| compound | symmetry | case | theory | remark | surface energy [J/m2] |
|---|---|---|---|---|---|
| InAs2Te | P4/mmm | (113) surface | r²SCAN+rVV10 | perhaps lowered by a distortion | 0.17 |
| triclinic Fe7Co4Ga(101) | No. 2 | - | r2SCAN | - | 2.42 |
| monoclinic Nd2CuTe4(100) | No. 4 | - | r2SCAN | - | 0.35 |
| monoclinic Hf5Zr2N2(401) | No. 12 | - | r2SCAN | - | 1.63 |
| La3TeS2 | P-3m1 | (10-13) surface | PBEsol | - | 0.80 |
| AgCu2PTe4 | I-42m | (102) surface | r²SCAN+rVV10 | - | 0.44 |
| triclinic La8NbV7O32(011) | No. 1 | - | r2SCAN | - | 0.60 |
| hexagonal Sc5Ge3(0001) | No. 193 | alt. termination | r2SCAN | - | 1.40 |
| triclinic Ca3Ga3N5(10-1) | No. 2 | - | r2SCAN | - | 1.02 |
| tetragonal Ag2BeSnTe4(101) | No. 82 | - | r2SCAN | - | 0.30 |
| orthorhombic BaNd2S4(001) | No. 62 | - | r2SCAN | - | 0.58 |
| monoclinic Hf3ZrN(001) | No. 8 | - | r2SCAN | - | 1.95 |
| PrPt2Si | Pnma | (211) surface | r2SCAN | - | 1.13 |
| tetragonal CuZn2GaTe4(102) | No. 121 | - | r2SCAN | - | 0.36 |
| tetragonal AgTaN2(101) | No. 122 | - | r2SCAN | - | 1.83 |
| tetragonal Ti2V2Ru(105) | No. 139 | - | r2SCAN | - | 2.37 |
| tetragonal ScTiSn(001) | No. 139 | - | r2SCAN | - | 0.82 |
| orthorhombic Ca3Al2Ge3(100) | No. 62 | - | r2SCAN | - | 0.75 |
| orthorhombic NiRh2(013) | No. 71 | - | r2SCAN | - | 2.04 |
| trigonal Mg2ZnAs2(11-20) | No. 156 | - | r²SCAN+rVV10 | - | 0.90 |
| brownmillerite-type Ca2Al2O5(011) | - | - | r²SCAN+rVV10 | may be polar | 1.87 |
| tetragonal Ba2Ti5O9(001) | No. 123 | - | r2SCAN | - | 1.18 |
| orthorhombic LaTa3O9(101) | No. 62 | - | r2SCAN | - | 1.13 |
| NiAlGe | F-43m | (100) surface, no spin | r²SCAN+rVV10 | - | 2.06 |